First-principles data

## polar orthorhombic HfO₂ (space group Pca2_1) with 6.25% of the cations replaced by Lu and 6.25% by Ta, zero stress, one Hf₂₈Lu₂Ta₂O₆₄ special quasirandom structure (SQS)
LDA results
εr^S (static, mean): 21.5
static relative permittivity εr along the long axis a at constant strain: 19.4
low-frequency dielectric constant along [010], clamped cell: 23.9
clamped static relative permittivity along the polar axis c: 21.1

## HfZrO4 (space group Pc), interstitial H, polar orthorhombic phase, Hf and Zr in alternate (001) planes, charge 0, spin 1/2, about C1 symmetry, nucleus: Zr with 7 O at 2.10 to 2.29 Å and 1 H at 2.56 Å, with the most spin
DD-PBE0 on HSE06 geometries results
remark: hardly checked against measurements for such a metal; this charge is never the stable one; much of the isotropic part may be the PAW potential's error; the isotropic part is numerically unsure by about 3 MHz; the orbital term is left out, and may be large; the isotropic part lacks core polarization
isotropic ⁹¹Zr HFCC: 46.3 MHz

## the reaction RuF2* → RuF* + F* on Ru(0001)
rev-vdW-DF2 results
stretched Ru-F bond length in the TS geometry (bond breaking): 2.54 angstrom
magnitude of the imaginary frequency at the transition state in the rigid-slab approximation: 143 1/cm
Q_ads^TS (Bader, net): -0.65 e
zero-point vibrational energy correction to the forward reaction barrier: -0.02 eV

## AlClI₃(ads) → AlI₃(ads) + Cl(ads) on RhAl(110) with mixed Al/Rh termination
harmonic transition-state theory on rev-vdW-DF2 results
remark: this method missed its lab check on barriers; only an estimate, as no saddle converged; further bonds break past the saddle
log10 of the forward rate constant in s⁻¹ at 200 °C: 8.2
log10 of the forward rate constant in s⁻¹ at 300 °C: 9.1
log10 of the forward rate constant in s⁻¹ at 400 °C: 9.7
base-10 logarithm of the per-site reverse rate constant in s⁻¹ at 300 °C and unit coverages: 5.4

## rutile TiO2 with 2 Al for Ti and 1 O vacancy in 8 formula units, lowest arrangement found, (101) film at -2% biaxial strain, space group P1, the ideal rutile cell's axes
LDA results
remark: the same calculation in r2SCAN+rVV10 missed its lab check; r2SCAN+rVV10 missed a lab check of how strain shifts anatase's soft mode; undoped rutile TiO2 comes out much too soft
frequency of the a-polarised soft phonon: 155 1/cm
soft-mode wavenumber along b: 114 1/cm
c-axis soft-mode frequency: 155 1/cm
fractional soft-mode contribution to ε_ion along a: 0.09
soft-mode share of the b-axis lattice permittivity: 0.10
c-axis soft-mode contribution normalized to the c-axis ionic dielectric constant: 0.52

## monoclinic HfO2 (space group P21/c), Mo on Hf's site, charge 0, spin 1, about C1 symmetry, nucleus: Hf with 7 O at 2.04 to 2.24 Å, 3.41 Å from the atom with the most spin
DD-PBE0 on HSE06 geometries results
remark: hardly checked against measurements for such a metal; the isotropic part lacks core polarization
A_iso(¹⁷⁷Hf): 5.19 MHz
axial part (A∥ − A_iso)/2 of the ¹⁷⁷Hf hyperfine tensor: 0.26 MHz

## gas-phase dissociation i-C3F7⁻ → CF3CF⁻ + CF3, parent molecule: heptafluoroisopropyl radical
ωB97M-V//ωB97X-D3(BJ) results
remark: not checked against measurements
dissociation energy at 0 K: 4.51 eV

## substitutional defect Ge_Se in an unsupported 1T-PtSe₂ sheet one monolayer thick
HSE results
remark: such values missed their lab check
trap level Et − Ev (0/−): 1.45 eV
trap depth Ec − Et (0/−): 0.53 eV
(0/-1) charge transition level relative to the vacuum level: -4.68 eV